We ran G0W0 with the Bethe-Salpeter equation (from r2SCAN) on CaSrSi2F12 in R-3 and found that its calculated optical band gap (G0W0-BSE) is 11.20 eV and its calculated exciton binding energy E_b accounted for in the optical band gap is 1.65 eV. When MgB4O7 in P6122 is calculated with G0W0 with the Bethe-Salpeter equation (from r2SCAN), the calculated optical band gap (G0W0-BSE) is 10.01 eV, the lowest direct exciton energy (G0W0+BSE) is 10.02 eV and the calculated exciton binding energy E_b accounted for in the optical band gap is 0.74 eV. When NbAlMg2O6 in R3 is calculated with G0W0 with the Bethe-Salpeter equation (from r2SCAN) (remark: estimated for the indirect exciton, with the direct one at 4.97 eV), the calculated optical band gap (G0W0-BSE) is 4.76 eV. When NbSnO3F in Pna21 is calculated with G0W0 with the Bethe-Salpeter equation (from r2SCAN) (remark: estimated for the indirect exciton, with the direct one at 4.27 eV), the calculated optical band gap (G0W0-BSE) is 4.14 eV.